| Crystal | Case | Functional | Remark | Result |
|---|---|---|---|---|
| defect complex of an oxygen vacancy and an added sulfur atom near the a-HfO2/a-InGaZnO4 heterointerface | distance from interface 1 into the amorphous HfO2: 5.7 Å | HSE06 | one site in one model; the defect moves or rebonds away from this site; this method missed its lab check | isotropic S-33 hyperfine coupling of the atom with the most spin (charge state +1) 49.3 MHz |
| O vacancy with added S near the interface of orthorhombic Hf0.5Zr0.5O2(100) on amorphous SiO2 | 0.3 Å deep in the o-phase Hf0.5Zr0.5O2, relative to interface 1 | HSE06 | one site in one model; this method missed its lab check | isotropic S-33 hyperfine coupling of the atom with the most spin (charge state +3) 18.6 MHz |